Task: estimate the MS-B86bl result for a neutral Sc vacancy in YScGa2N4 (space group P2/m) (32-atom cell, from the pure elements) (remark: doubtful: it includes the strain energy of another functional's geometry).
Answer: formation energy 8.3 eV

Q: What does r2SCAN+rVV10 give for a neutral germanium-site vacancy in CuCrGeS₄ (space group C2/m, monoclinic) (supercell size: 28 atoms) (remark: doubtful: the moment doesn't fit the electron count, so bands are partly filled on this k-mesh)?
A: The net spin moment of the cell is 0.672 μB and the largest spin moment on one atom is 2.548 μB.

Q: What does HSE06 give for BaGa₄O₇ (space group P6₃/m, hexagonal)?
A: The theoretical band gap is 4.9 eV.

Task: estimate the rev-vdW-DF2 result for La₂Bi₂O₄IBr₃ (space group I4mm, tetragonal).
Answer: volume 23 Å³/atom

Task: estimate the LDA result for beryllium on the nickel site in B20 NiSi (space group P2₁3, cubic) (1/16 substitution) (remark: doubtful: it includes the strain energy of another functional's geometry).
Answer: substitution energy 2.3 eV

Q: What does BLYP give for TiPd4 (space group I4/m)?
A: The density of states within about 0.2 eV of the Fermi level is 0.987 states/eV per atom.

Task: estimate the r2SCAN result for NaAlSe2 (space group C2/m) (remark: doubtful).
Answer: hole mass (harmonic mean over directions) 1.589 m_e

Task: estimate the PBEsol result for MgZn2-type SmOs₂.
Answer: volume 18 Å³/atom